r2SCAN+rVV10 predicts that Cu-site Fe (Fe(Cu)) in a sheet of Cu2CrS4 (1 of 8 replaced) (remark: doubtful) has a VBM depth below vacuum of 5.60 eV.
DFT-HSE06 gives the monoclinic CaLaCuTe3(110) surface (#11) (film thickness 7.7 Å) a VBM depth below vacuum of 4.89 eV.